Computed values

Compound; Symmetry; Case; Functional; Calculated band gap [eV]
tetrataenite (NiFe); -; [110] axis strained uniaxially by +0.75%; PBEsol; 0.00
GeHfO3; Pm-3m; at 6 GPa; BLYP; 1.51
In3GaAl2N6; Cm; -; EV93; 1.07
Mg8SnSi3O16; Pm; -; DD-r²SCANH; 7.24